r2SCANh gives CsRb2Cr3Se6 in Cm a largest local spin magnetic moment μ_spin of 3.195 Bohr magnetons and an energy of mixing ΔE_mix (reference states: RbCrSe2 and CsCrSe2, both in space group R3m) of 4.292 meV atom⁻¹. sX-LDA predicts that ScPS4 in P-1 has a calculated band-gap energy of 2.4 eV. DFT (r2SCAN) predicts that substitutional zinc on the nickel site (Zn(Ni)) in cubic AuNiBi in F-43m (1 in 8) (remark: doubtful) has an electronic density of states near the Fermi level (within about 0.4 eV) of 0.477 states/eV per atom. DFT (r2SCAN) predicts that substitutional cobalt on the silver site (Co(Ag)) in 2H-silver nickelate in P63/mmc (1 in 8) (remark: doubtful: the run may have ended in a false, metastable or unconverged electronic or spin state) has an electronic density of states near the Fermi level (within about 0.4 eV) of 0.410 states/eV per atom, a spin polarisation of the electronic states near the Fermi level of 57.86 %, a cell spin magnetic moment of 11.11 Bohr magnetons and a largest local spin magnetic moment μ_spin of 2.012 Bohr magnetons.